Simulation summary

compound & symmetry & functional & computed energy band gap [eV] \\
\hline
ScAsSe$_{3}$ & Pnma, No. 62 & r2SCAN+rVV10 & 1.10 \\
rubidium silver oxide (Rb$_{11}$Ag$_{3}$O$_{5}$) & R$\bar{3}$m, No. 166 & r2SCAN+rVV10 & 0.00 \\
intermetallic TaNb$_{2}$Ga$_{2}$ & P4/mbm, No. 127 & r2SCAN+rVV10 & 0.00 \\
KLi$_{2}$Ba$_{4}$Ru$_{2}$H$_{15}$ & P$\bar{3}$m1, No. 164 & r2SCAN & 1.92 \\